Computed values

LaCBr, sheet, on the lattice of YCBr by DFT-PBE => mean distance to the nearest neighbour 2.279 Å, height between the outermost atoms 7.481 Å, mean distance from the La site to its first shell of neighbours 2.483 Å
W2Re2SSe7 (space group Pm), +3.6% uniaxial strain along [100] by DFT (LDA) => density of states within about 0.4 eV of the Fermi level 0.383 states/eV per atom